Calculated properties

Within DFT (r2SCAN), the (100) face of divanadium trioxide in #12 (film thickness 9.9 Å) is found to have an average nearest-neighbor distance ⟨dNN⟩ of 1.901 angstrom, a vertical distance between the film's topmost and bottommost nuclei of 9.240 angstrom and a separation of the closest pair of atoms of 1.772 angstrom.
A neutral Sn vacancy in SnSi3Ge4 in Fmm2 (32-atom cell, from the pure elements) was studied in DFT (LDA), where its defect formation enthalpy ΔHf equals 2.59 eV.
Within DFT (r2SCAN), a Hg substitutional on Au in K2AuP in #63 (1-in-8 replacement) is found to have a computed largest eigenvalue gap in the neighborhood of the Fermi level of 1.014 eV and a computed electronic gap between occupied and empty levels of 0.000 eV.
Within DFT (r2SCAN), Sc2InSe in #166 is found to have a length of lattice vector a of 3.688 angstrom, a lattice parameter c of 22.82 angstrom, a theoretical density of 5.258 g/cm³, an average nearest-neighbor distance ⟨dNN⟩ of 2.776 angstrom and a separation of the closest pair of atoms of 2.691 angstrom.
SrAuAl4Ge2 in #166 was studied in DFT (PBEsol), where its DOS near EF (about ±0.4 eV) equals 0.201 states/eV per atom.
Mo3WS8 in Imm2 was studied in PBEsol+DMFT, where its largest persistent d-electron local moment in the paramagnet equals 0.035 μB and its maximum short-time (τ = 0) d-shell moment equals 1.725 μB.
An Ag substitutional on Pd (6-fold site) in LuPdAl in #157 (1-in-9 replacement) was studied in DFT (r2SCAN), where its length of lattice vector a equals 7.172 angstrom, its lattice parameter c equals 3.845 angstrom, its mean dopant–neighbour distance over the 6 closest atoms equals 2.655 angstrom and its volumetric strain based on volume per atom equals 0.684 %.
Within DFT (r2SCAN), a neutral Sc vacancy defect (site 1 of 2) in Sc6Ge2PTe3 in #12 (simulation box of 36 atoms) is found to have an average outward movement of the atoms coordinating the defect site of 0.019 angstrom and a maximum host-atom displacement of 0.112 angstrom.